Calculated properties

Within HSE, Li2KICl2 (I-42m) (on the lattice of Li2TlICl2) is found to have a theoretical energy band gap of 5.55 eV.

Within HSE, Ba₂Cu₂HfS₅ (C2/m) is found to have a theoretical energy band gap of 1.14 eV.

Within vdW-DF3-opt1, AgCu₂PSe₄ (I4̄2m) is found to have a theoretical energy band gap of 0.00 eV.

Within HSE, CrAu3 (Pm-3m) (spins parallel) is found to have a theoretical energy band gap of 0.00 eV.

indium selenide iodide (P3m1) was studied in HSEsol, where its theoretical energy band gap equals 2.20 eV.

BaSrTl4Se4 (P2/m) was studied in revM06, where its theoretical energy band gap equals 3.11 eV.

CaZrN2 (R-3m) was studied in HSE, where its theoretical energy band gap equals 1.40 eV.

NiGeS₃ (P3̄1m) was studied in PBEsol+DMFT, where its theoretical energy band gap equals 0.00 eV.

Within revTPSS, Mg₂Sc₂Hf (I4/mmm) (in the Mg₂Sc₂Ti lattice) is found to have a theoretical energy band gap of 0.00 eV.

orthorhombic germanium(II) selenide (+1.5% strain along [010], no Poisson relaxation) was studied in GW (G₀W₀@r2SCAN), where its theoretical energy band gap equals 1.52 eV. In experiments on unstrained GeSe (orthorhombic, Pnma), the band gap is 1.16 eV.

Ba₃Mg₂Cu₂Bi₄ (P3̄m1) ((0001) in-plane biaxial strain of +1%) was studied in B1WC (remark: doubtful: the run may have ended in a false, metastable or unconverged electronic or spin state), where its theoretical energy band gap equals 0.25 eV.

Within OFR2, Fe₃CoMn₂ (C2/m) ((001) in-plane biaxial strain of +1.6%) (remark: doubtful) is found to have a theoretical energy band gap of 0.00 eV.

Within HSE06+D3, α-perfluoromethane (external pressure of 1.5 GPa) is found to have a theoretical energy band gap of 12.19 eV.

Cs₂TaSBr₅ (I4mm) was studied in GW (G₀W₀@r2SCAN), where its theoretical energy band gap equals 4.10 eV.

Within TASK, Cu₂InGaS₄ (I4̄2m) (external pressure of 6 GPa) is found to have a theoretical energy band gap of 1.41 eV.

Within r²SCAN, ScAgNiGa (P6₃mc) is found to have a theoretical energy band gap of 0.00 eV.